Simulation summary

## tetragonal Ga2Al2PAs3 (No. 115), biaxially strained by +0.5% in the (001) plane
r2SCAN results
calculated direct band gap: 1.595 eV

## hexagonal MnFe2Co (No. 187)
revTPSS results
remark: doubtful
magnetization M: 0.69 μB/atom

## tetragonal Fe13Mn3 (No. 123)
PET-OMat-S (machine-learned potential) results
lowest optical phonon frequency at Γ (imaginary shown as negative): 154.6 cm⁻¹

## HfTiN2 (P3m1)
PBE results
formation energy: -1.72 eV atom⁻¹

## WMoO4 (P-421m)
MACE-MPA-0 (machine-learned potential) results
remark: doubtful: it relaxed to a cell whose proportions differ from the given one's by over 8%
elastic stiffness coefficient c44: 66.08 GPa
Poisson's ratio from the Hill-averaged bulk and shear moduli: 0.351
polycrystalline longitudinal sound velocity: 6.271 km/s
polycrystalline shear wave velocity: 3.002 km/s
Debye temperature ΘD from the average sound velocity: 432.5 K

## MgCu2 (Fd-3m), -0.75% biaxial strain in the (111) plane
PET-OMAD-S (machine-learned potential) results
energy difference ΔE with respect to the unstrained lattice: 0.902 meV per atom
average in-plane stress (tensile positive): -1.408 GPa

## monoclinic Si4GeC2Sn (No. 6), biaxially strained by +3% in the (100) plane
GFN1-xTB (tight binding) results
N(E) within ~0.2 eV of EF: 0.278 states/eV per atom
energy difference ΔE with respect to the unstrained lattice: 13.63 meV per atom
average in-plane stress (tensile positive): 4.133 GPa

## rhombohedral AgNiCu2 (No. 166)
PBEsol results
in-plane ρ0 × λ (⊥ c): 7.306 10⁻¹⁶ Ω m²
(ρλ)_c: 10.75 10⁻¹⁶ Ω m²